Calculated properties

Crystal; System; Method; Remark; Result
α-cristobalite SiO2(101) with 4.9 Cl per nm²; etch step (*O)3SiCl + HF(g) + H2O(g) → (*O)3SiF + HCl(g) + H2O(g) (HF replacing Cl, with H2O as the proton's relay), 1.63 nm² cell; RPBE//r2SCAN+rVV10; "r2SCAN+rVV10 missed its lab check on barriers; a higher saddle may lie on the way"; "barrier height ΔE‡ above the adsorbed pre-reaction complex 1.00 eV; TS energy relative to isolated reactants 0.90 eV; transition-state energy relative to the adsorbed products 1.41 eV"
Si(100)-p(2×2) (bare surface, buckled dimers); reaction SiCl4 → SiCl3* + Cl*, 1.18 nm² of surface per supercell; optB88-vdW//r2SCAN+rVV10; "r2SCAN+rVV10 missed its lab check on barriers; a lower path may exist; the path was followed in a higher electronic state"; "barrier height measured from the adsorbed state 0.31 eV; ETS relative to the separated reactants -0.23 eV"
hydroxylated α-Al2O3(0001), with 15.3 bridging OH per nm²; etch step *Al + *OH + HF(g) + NH3(g) → *Al-F + H2O(g) + NH3(g) (HF turning OH into H2O, with NH3 as the proton's relay), 1.37 nm² cell; HSE06-D3(BJ)//r2SCAN+rVV10; "not checked against measurements; a lower path may exist; a surface atom is also pulled from its site"; "barrier height measured from the adsorbed state 1.75 eV; transition state energy with respect to the separated reactants 0.49 eV; ETS − E_intermediate for the reverse step 0.42 eV"
a-Si3N4 surface bearing 4.3 NH2 groups and 4.3 NH groups per nm²; reaction N-H* + Si(nPr)(OMe)3 → N-Si(nPr)(OMe)2* + MeOH (Si(nPr)(OMe)3 = trimethoxy(propyl)silane), 1.16 nm² of surface per supercell; r2SCAN+rVV10; "this method missed its lab check on barriers; its edge-sharing tetrahedra may be unusually reactive; one patch of a glass that a learned potential made; the slab has a lower form"; "barrier height measured from the adsorbed state 1.37 eV; ETS relative to the separated reactants 0.45 eV"
amorphous InGaZnO4 with 6.9 OH per nm²; "reaction O-SiH2(NEt2)* + H2O → O-SiH2(OH)* + HNEt2 (co-reactant's ligand exchange; following O-H* + SiH2(NEt2)2 → O-SiH2(NEt2)* + HNEt2; the grafted Si is bonded to one O of the surface), 1.16 nm² cell"; RPBE//r2SCAN+rVV10; "r2SCAN+rVV10 missed its lab check on barriers; a lower path may exist; one patch of a glass that a learned potential made"; "ΔE‡ (from the adsorbed state) 0.73 eV; ETS relative to separated reactants 0.41 eV; barrier for the back reaction of the adsorbed products 1.11 eV; effective energy barrier including the desorption step (largest climb from any state to any later state) 0.73 eV"
clean Si(001)-2×1; "reaction SiH3CH3(g) → SiH2CH3* + H* (dissociative adsorption; SiH2CH3 goes to the P atom and H to the Si atom) at the two atoms of one dimer (bare Si and bare P), 2.36 nm² cell"; HSE06-D3(BJ)//r2SCAN+rVV10; "r2SCAN+rVV10 missed its lab check on barriers; its electronic state is in doubt"; "ΔE‡ (from the adsorbed state) 0.23 eV; ETS relative to separated reactants -0.10 eV; energy barrier of the reverse step 1.71 eV; overall activation energy, largest rise from any state to a later one 0.23 eV"
step-and-terrace 4H-SiC(0001) surface, H-covered, with a step height of one bilayer; reaction CH3(g) + H* → CH4(g) (abstraction by a radical) at a surface C atom at a step's edge, slab model with a 2.62 nm² lateral cell; ωB97M-V//r2SCAN+rVV10; r2SCAN+rVV10 missed its lab check on barriers; "ΔE‡ (from the adsorbed state) 0.60 eV; ETS relative to separated reactants 0.42 eV; barrier for the back reaction of the adsorbed products 0.79 eV; effective energy barrier including the desorption step (largest climb from any state to any later state) 0.60 eV"
clean Ru(0001); reaction HCOOH → CHO2* + H* (by C-H scission), 1.01 nm² of surface per supercell; rev-vdW-DF2//r2SCAN+rVV10; "r2SCAN+rVV10 missed its lab check on barriers; a lower path may exist; the saddle may be that of another motion"; "barrier height measured from the adsorbed state 0.35 eV; ETS relative to the separated reactants -0.48 eV"
clean Ge(001)-2x1 with its in-plane lattice constant changed by +1.5%; "reaction Ge2H6(g) → GeH3* + GeH3* (dissociative adsorption; the two halves go to the two atoms of one dimer) at whichever two nearby dimer atoms give the lowest path (bare Ge and bare Ge), slab model with a 2.64 nm² lateral cell"; rev-vdW-DF2//r2SCAN+rVV10; "r2SCAN+rVV10 missed its lab check on barriers; a lower path may exist"; "ΔE‡ (from the adsorbed state) 0.68 eV; ETS relative to separated reactants 0.17 eV; energy barrier of the reverse step 1.79 eV; overall activation energy, largest rise from any state to a later one 0.68 eV"
otherwise H-terminated Si(001)-(2×1); reaction NH3(g) → NH2* + H* (dissociative adsorption) at the two atoms of one dimer (bare Ge and bare Ge), slab model with a 2.36 nm² lateral cell; r2SCAN+rVV10; this method missed its lab check on barriers; "ΔE‡ (from the adsorbed state) 1.19 eV; ETS relative to separated reactants 0.03 eV; energy barrier of the reverse step 1.28 eV"
TiN(111) with θ(O) = 1 at the next N sites and θ(H) = 1/3 on top of the O; reaction O-H* + butanal → O-(butanal·H)*, 0.93 nm² of surface per supercell; r2SCAN+rVV10; this method missed its lab check on barriers; "barrier height measured from the adsorbed state 0.40 eV; ETS relative to the separated reactants -0.39 eV"
a-Hf2Si2O5N2; reaction Si-N + NH3 → Si-NH2 + H-N of one molecule with one Si-N bond, for one typical Si–N bond of length 1.69 Å, Si bound to 2 O and 2 N, departing N bound to 3 Si, Si–N–Si angles of 120° and 151° to this bond; PBE0-D3(BJ) on r2SCAN+rVV10 geometries; "barely checked against measurements; a learned potential made the glass; other bonds change too; probably about 0.2 eV too low, to judge by coupled cluster on molecules; the search is unsure in glasses with a metal; includes the molecule's move from another atom, where it may react more easily; the attacked bond doesn't fully break"; E_act with respect to the molecule's most favorable state next to the bond 3.90 eV